Q: What does r²SCAN+rVV10 give for a gain peak (mostly the C-H stretch of CH bonded to two C and Ru) in the infrared difference spectrum (after less before, reacting groups only, field normal to the surface, 20 cm-1 line width) of the step O-H* + RuCp2 → O-Ru(C5H5)* + CpH on hydroxylated α-Al2O3(0001), with 15.3 bridging OH per nm² (1.4 nm² cell) (remark: not checked against measurements; the product may have lower forms)?
A: The IR intensity increase ΔI per cell, as one line of the same peak height is 4.2 km/mol.

Q: What does r²SCAN+rVV10 give for a gain peak (mostly the antisymmetric N-H stretch of NH2 bonded to Si) in the infrared difference spectrum (after less before, reacting groups only, field normal to the surface, 20 cm-1 line width) of the step N-H* + HfCl4 → N-HfCl3* + HCl on Si(100)-2×1 saturated with one NH$_{2}$ and one H per dimer (NH$_{2}$ groups aligned on one side of the row) (supercell cross-section 1.2 nm²) (remark: not checked against measurements; the product may have lower forms)?
A: The IR intensity increase ΔI per cell, as one line of the same peak height is 2.0 km/mol.

Task: estimate the r²SCAN+rVV10 result for a gain peak (mostly the antisymmetric deformation of CH3 bonded to N; the higher in wavenumber of 2 such) in the infrared difference spectrum (after less before, reacting groups only, field normal to the surface, 20 cm-1 line width) of the step O-H* + Mo(NMe2)4 → O-Mo(NMe2)3* + HNMe2 on hydroxylated α-cristobalite SiO$_{2}$(101) (single silanols, 4.9 OH/nm²) (supercell cross-section 1.6 nm²) (remark: not checked against measurements; the product may have lower forms).
Answer: IR intensity increase ΔI per cell, as one line of the same peak height 9.3 km/mol